Computed values

BaPt2 (Fd-3m) was studied in DFT (PBEsol), where its density equals 14.24 g/cm³ and its states at Fermi level equals 0.56 per eV per atom. Au1 Ba1 In1 Sb1 (Cmcm, orthorhombic) was studied in r2SCAN+rVV10, where its density equals 8.21 g/cm³, its energy above competing phases equals 71 meV/atom, its cohesive energy equals 3.63 eV/atom and its states at Fermi level equals 0.37 per eV per atom. Co1 Cr1 Li2 O4 (P2/m, monoclinic) was studied in r2SCAN+U, where its density equals 4.69 g/cm³ and its energy above competing phases equals 11 meV/atom. Within DFT (PBEsol), YNiBeSi (Cmcm) is found to have a density of 5.14 g/cm³ and a states at Fermi level of 0.50 per eV per atom. Within r2SCAN+rVV10, Cl2 Cs2 Pb3 Te3 (I4/mmm, tetragonal) is found to have a density of 6.10 g/cm³, an energy above competing phases of 76 meV/atom and a cohesive energy of 3.25 eV/atom. Within r2SCAN meta-GGA, Al1 C2 Li1 N4 (C2/m, monoclinic) is found to have a density of 2.42 g/cm³, an energy above competing phases of 34 meV/atom and a cohesive energy of 5.56 eV/atom. Br2 F2 Nb1 (Cmmm, orthorhombic) was studied in rev-vdW-DF2, where its density equals 4.45 g/cm³. KMgH3 (Pm-3m) was studied in r2SCAN meta-GGA, where its density equals 1.73 g/cm³, its energy above competing phases equals -17 meV/atom and its cohesive energy equals 2.27 eV/atom. Within r2SCAN+D4, Br1 F8 N1 (P2₁/m, monoclinic) is found to have a density of 2.70 g/cm³ and an energy above competing phases of 7 meV/atom. Li3Zn3Si (P-3m1) was studied in r2SCAN+rVV10, where its density equals 3.97 g/cm³, its cohesive energy equals 2.31 eV/atom and its states at Fermi level equals 0.199 per eV per atom. sodium hexafluoroarsenate (I4/m, tetragonal) was studied in r2SCAN meta-GGA, where its density equals 2.83 g/cm³ and its energy above competing phases equals 7 meV/atom. Within r2SCAN meta-GGA, Bi3 La1 O4 S2 (C2/m, monoclinic) is found to have a density of 8.11 g/cm³ and a cohesive energy of 4.45 eV/atom. cadmium gallium telluride (I4̄2m, tetragonal) was studied in r2SCAN+rVV10, where its density equals 5.70 g/cm³, its energy above competing phases equals 17 meV/atom and its cohesive energy equals 2.91 eV/atom. As measured, CdGa2Te4 (defect chalcopyrite, I-4) has a density of 5.77 g/cm³. Au3 Hg1 Sr2 (Cm, monoclinic) was studied in r2SCAN meta-GGA, where its density equals 10.48 g/cm³, its energy above competing phases equals 4 meV/atom and its states at Fermi level equals 0.42 per eV per atom. I1 Mg2 P1 (R3̄m, rhombohedral) was studied in r2SCAN+rVV10, where its density equals 3.44 g/cm³, its energy above competing phases equals 21 meV/atom and its cohesive energy equals 3.10 eV/atom. Within r2SCAN meta-GGA, Hf3 Ni2 Sb3 Tc1 (I4̄m2, tetragonal) is found to have a density of 10.50 g/cm³, a cohesive energy of 5.30 eV/atom and a states at Fermi level of 0.138 per eV per atom. NaSrAu2 (Fm-3m) was studied in DFT (PBEsol), where its density equals 8.70 g/cm³ and its states at Fermi level equals 0.31 per eV per atom. Within r2SCAN meta-GGA, O6 Pb1 Sr1 Ti2 (Pmc2₁, orthorhombic) is found to have a density of 6.59 g/cm³, an energy above competing phases of 8 meV/atom and a cohesive energy of 6.09 eV/atom. MgZn2-type CaCd₂ was studied in r2SCAN meta-GGA, where its density equals 5.89 g/cm³, its energy above competing phases equals -62 meV/atom, its cohesive energy equals 1.78 eV/atom and its states at Fermi level equals 0.42 per eV per atom. Within r2SCAN+rVV10, α-cristobalite silicon dioxide is found to have a density of 2.47 g/cm³, an energy above competing phases of 16 meV/atom and a cohesive energy of 6.54 eV/atom. As measured, SiO2 (P41212) has a density of 2.26 g/cm³ (cristobalite, X-ray density, phase in fly ash sintered at 1200 C, X-ray diffraction) and a cohesive energy of 1855.3 kJ/mol (α-cristobalite, 298 K, enthalpy of atomisation from thermochemical data). Within r2SCAN meta-GGA, Ta2WOs (P4/mmm) is found to have a density of 18.71 g/cm³, a cohesive energy of 8.35 eV/atom and a states at Fermi level of 0.278 per eV per atom. Within r2SCAN meta-GGA, Ga1 Nb1 O6 Sr2 (Fm3̄m, cubic) is found to have a density of 5.86 g/cm³, an energy above competing phases of -25 meV/atom and a cohesive energy of 5.96 eV/atom. Within r2SCAN meta-GGA, KBa2Au3 (P-3m1) is found to have a density of 8.03 g/cm³, an energy above competing phases of 41 meV/atom, a cohesive energy of 3.16 eV/atom and a states at Fermi level of 0.69 per eV per atom. Cs1 O12 Te4 Tl7 (P1, triclinic) was studied in r2SCAN+rVV10, where its density equals 7.49 g/cm³, its energy above competing phases equals 9 meV/atom and its cohesive energy equals 3.65 eV/atom. Within r2SCAN meta-GGA, Cd1 Cs1 Li1 S2 (P3m1, trigonal) is found to have a density of 3.99 g/cm³ and an energy above competing phases of 61 meV/atom. Within r2SCAN meta-GGA, CsRb2LuF6 (P42/n) is found to have a density of 4.64 g/cm³ and a cohesive energy of 4.73 eV/atom. C3 Co1 Th1 Y3 (Imm2, orthorhombic) was studied in r2SCAN meta-GGA, where its density equals 6.66 g/cm³, its energy above competing phases equals 42 meV/atom, its cohesive energy equals 6.09 eV/atom and its states at Fermi level equals 0.54 per eV per atom. Within r2SCAN meta-GGA, CsAgPdCl6 (F-43m) is found to have a density of 3.71 g/cm³ and a cohesive energy of 2.68 eV/atom. Within r2SCAN+rVV10, Ac1 I6 Na3 (C2, monoclinic) is found to have a density of 4.39 g/cm³, an energy above competing phases of 48 meV/atom and a cohesive energy of 3.17 eV/atom. Within r2SCAN meta-GGA, Al2 Si1 W9 (P3̄c1, trigonal) is found to have a density of 15.84 g/cm³, an energy above competing phases of 15 meV/atom, a cohesive energy of 7.04 eV/atom and a states at Fermi level of 0.44 per eV per atom. HfGeAs (P4/nmm) was studied in DFT (PBEsol), where its density equals 10.02 g/cm³ and its states at Fermi level equals 0.34 per eV per atom. Hf4 N1 Zr4 (P3m1, trigonal) was studied in DFT (PBE), where its density equals 9.67 g/cm³, its energy above competing phases equals 3 meV/atom, its cohesive energy equals 6.60 eV/atom and its states at Fermi level equals 0.66 per eV per atom.